| Crystal | Space group | System | Functional | Remark | Result |
|---|---|---|---|---|---|
| Mn3N2 | - | thin film exposing the (101) face, about 11 Å thick, with Fe for the outermost Mn | vdW-DF-C09 | - | DOS within ~0.2 eV of E_F 0.976 states/eV per atom; spin polarisation of the electronic states near the Fermi level 20.21 %; maximum atom-resolved spin moment 2.281 μ_B |
| Bi2SbTe | R-3m | (11-20) facet, 9.2 Å film | HSE06 | doubtful | DOS within ~0.2 eV of E_F 0.341 states/eV per atom |
| Zr3Fe | Cmcm | (100) surface, 8.1 Å film | PBEsol | - | DOS within ~0.2 eV of E_F 1.198 states/eV per atom; spin polarisation of the electronic states near the Fermi level -8.13 %; maximum atom-resolved spin moment 1.268 μ_B |
| Sr2NiCu3Si2 | P3m1 | (11-20) facet, 8.1 Å film | PBEsol | - | DOS within ~0.2 eV of E_F 0.517 states/eV per atom |
| Pt2ZnGa2 | - | (100) film, about 14 Å thick (on the ordered crystal's own axes) | HSE06 | - | DOS within ~0.2 eV of E_F 0.292 states/eV per atom |
| Ti4VGa5 | P4/mmm | - | r2SCAN | - | DOS within ~0.2 eV of E_F 0.614 states/eV per atom |
| NiCu4Al2 | R3m | (11-20) facet, 6.6 Å film | EV93 | - | DOS within ~0.2 eV of E_F 0.462 states/eV per atom |
| MgNb2Rh3 | P4/mmm | (110) surface, 8.3 Å film | HISS | - | DOS within ~0.2 eV of E_F 0.533 states/eV per atom |
| LaSb2 | P4/nmm | - | LDA | - | DOS within ~0.2 eV of E_F 0.843 states/eV per atom |
| La6Ag5Al | - | (010) film, about 8 Å thick ({110} on the underlying cubic axes) | PBEsol | - | DOS within ~0.2 eV of E_F 1.058 states/eV per atom |
| GaAl5 | P-6m2 | - | optB88-vdW | doubtful | DOS within ~0.2 eV of E_F 0.374 states/eV per atom |
| NbGe | P213 | (001) surface, 12.7 Å film | r2SCAN | - | DOS within ~0.2 eV of E_F 0.467 states/eV per atom |
| TaW4Mo4 | I4/mmm | (100) facet, 4.7 Å film | HSE06 | - | DOS within ~0.2 eV of E_F 1.320 states/eV per atom |
| Ti4Co | I4/m | (100) surface, 14.0 Å film | BEEF-vdW | - | DOS within ~0.2 eV of E_F 1.351 states/eV per atom |
| lacunar spinel V4GeSe8 | F-43m | (001) surface, 10.0 Å film | PBEsol | - | DOS within ~0.2 eV of E_F 0.478 states/eV per atom; spin polarisation of the electronic states near the Fermi level -8.30 %; maximum atom-resolved spin moment 1.080 μ_B |
| CaLa4N4 | I4/m | (101) facet, 8.9 Å film | WC | - | DOS within ~0.2 eV of E_F 0.667 states/eV per atom |
| Ru2BiO6 | P-31m | (11-20) facet, 7.8 Å film | HSE06 | - | DOS within ~0.2 eV of E_F 0.217 states/eV per atom |
| Sc6Sn2N | Fm-3m | (111) facet, 20.5 Å film | HSE06 | - | DOS within ~0.2 eV of E_F 0.856 states/eV per atom |
| CaScAu4 | P4/mmm | (101) facet, 13.3 Å film | r2SCAN | - | DOS within ~0.2 eV of E_F 0.482 states/eV per atom |
| CaLaZn | I4mm | (110) facet, 10.2 Å film | SG4 | - | DOS within ~0.2 eV of E_F 1.187 states/eV per atom |
| In3Sb2 | P-3m1 | (10-10) facet, 12.7 Å film | PBEsol | doubtful | DOS within ~0.2 eV of E_F 0.469 states/eV per atom |
| Y2Ni3 | Cmce | (110) facet, 6.6 Å film | HSE06 | - | DOS within ~0.2 eV of E_F 0.477 states/eV per atom |
| Sr8MgIn2 | Immm | (001) facet, 16.1 Å film | r2SCAN+D3(BJ) | - | DOS within ~0.2 eV of E_F 0.598 states/eV per atom |
| BaAuO2 | P63/mmc | (11-20) surface, 8.4 Å film | WC | doubtful: a missing or small moment may come from starting with too little spin, or none | DOS within ~0.2 eV of E_F 1.574 states/eV per atom |
| K2MgCoH6 | P-3m1 | - | OFR2 | - | DOS within ~0.2 eV of E_F 0.302 states/eV per atom |
| Sc2RhZn | Fm-3m | (110) facet, 11.5 Å film | HSE06 | doubtful | DOS within ~0.2 eV of E_F 0.530 states/eV per atom |
| WNi2 | - | thin film exposing the (110) face, about 11 Å thick ({111} on the underlying cubic axes), with Pd for the outermost Ni | AM05 | - | DOS within ~0.2 eV of E_F 0.715 states/eV per atom |
| RhPt5 | Cmmm | - | r2SCAN+SOC | - | DOS within ~0.2 eV of E_F 1.651 states/eV per atom |
| Ni6SbTe2 | I4mm | (100) surface, 7.5 Å film | HSE12 | - | DOS within ~0.2 eV of E_F 0.376 states/eV per atom |
| TaNi2P2 | P-3m1 | (11-20) facet, 14.6 Å film | r2SCAN | - | DOS within ~0.2 eV of E_F 0.529 states/eV per atom |
| CuFeSb | - | thin film exposing the (100) face, about 8 Å thick, with Ag for the outermost Cu | r2SCAN | - | DOS within ~0.2 eV of E_F 0.515 states/eV per atom; spin polarisation of the electronic states near the Fermi level -11.76 %; maximum atom-resolved spin moment 2.723 μ_B |
| Pt5Ge | C2/m | (110) facet, 8.9 Å film | BEEF-vdW | - | DOS within ~0.2 eV of E_F 0.940 states/eV per atom |